cubic MgK2GeO4 (space group F-43m, No. 216), on the lattice of K2MgSnO4; GGA-PBE; mean nearest-neighbour distance 2.308 angstrom; mean Ge-site bond distance (CN = 4) 1.810 angstrom
Li4Mn4PAs3 (space group P4mm); GGA-PBEsol (remark: doubtful); DOS near EF (about ±0.4 eV) 0.489 states/eV per atom
orthorhombic ordered Mg0.5Cd0.5S0.25Te0.75 (space group Pmm2, No. 25); HSE06@PBE; theoretical band-gap energy 1.83 eV
tetragonal Sr2H2ClBr (space group P4mm, No. 99), at 16 GPa; PBE+D2; theoretical band-gap energy 2.80 eV
rhombohedral ZnNiLa2O6 (space group R-3, No. 148), +3% uniaxial strain along [0001]; GGA-PBEsol; average volume per atom 11.5 Å^3/atom
monoclinic SnCo3V3GeSi2 (space group Pm, No. 6); PET-OMat-S (machine-learned potential); average volume per atom 14.3 Å^3/atom
rhombohedral CdCaLi4Ge2 (space group R-3m, No. 166); GGA-PBE; unit-cell parameter a 4.632 angstrom; lattice parameter c 23.33 angstrom; density ρ 3.740 g/cm^3; mean nearest-neighbour distance 2.739 angstrom
CsCl-type SiRu, +0.8% biaxial strain in the (001) plane; AM05; lowest optical phonon frequency at Γ (imaginary shown as negative) 239.0 cm⁻¹